Calculations on W2AlInO8 (Pmmm) with LAK (remark: doubtful: it includes the strain energy of another functional's geometry) yield an enthalpy of formation of -2.23 eV/atom.
Calculations on PtGeTe (Pca21) with r2SCAN-L (remark: doubtful: it includes the strain energy of another functional's geometry) yield an enthalpy of formation of -0.44 eV/atom.
With r2SCAN, we obtain for Be6Mn8Si6O24SeS (P23) (remark: not the ground state) an enthalpy of formation of -2.60 eV/atom.
Calculations on Y3Sc3RhPb2 (P-62m) with r2SCAN yield an enthalpy of formation of -0.67 eV/atom.
When Mn3Si (Fm-3m) is measured, the formation enthalpy is -137 kJ/mol (298 K). With PBEsol, we obtain for Mn3Si (Pmmn) (remark: doubtful) an enthalpy of formation of -0.32 eV/atom.
With optB88-vdW, we obtain for Al5PNAsSb2 (Cm) (remark: doubtful: it includes the strain energy of another functional's geometry) an enthalpy of formation of -0.49 eV/atom.
As measured, Pb3O4 (P42/mbc) has a formation enthalpy of -171.7 kcal/mol (red lead, 298 K). Calculations on Pb3O4 (P42/mbc) with PBEsol yield an enthalpy of formation of -1.08 eV/atom.
With HSE06, we obtain for Li2MgZrSeS3 (Pm) (remark: doubtful: it includes the strain energy of another functional's geometry) an enthalpy of formation of -1.57 eV/atom.